Calculated properties

r2SCAN shifted to the HSE06 gap predicts that triclinic FrHS2O7 [#2] has a photon energy hν at the 1 per micron onset of direct absorption of 8.44 eV, a theoretical onset–gap separation (E_onset − E_gap) of 1.20 eV, a photon energy hν at the 10 per micron onset of direct absorption of 9.05 eV, a direct contribution to the absorption coefficient at 589 nm of 0.00 per μm and an ideal solar cell efficiency η (thickness L = 0.5 μm, direct absorption) of 0.0 %.
r2SCAN gives monoclinic Sc8Ni2Ir [#12] a Fermi-level DOS including spin-orbit effects of 0.76 per eV per atom and a cohesive energy with SOC of 4.77 eV atom⁻¹.
HSE06 predicts that monoclinic PuNbO4 [#15] has a theoretical band gap Eg of 2.64 eV.
r2SCAN+U gives cubic Sr4Ta3VO12 [#229] a nearest-neighbour Ta–O distance of 1.96 Å, a nearest-neighbour V–O distance of 2.06 Å and a nearest-neighbour Sr–O distance of 2.84 Å.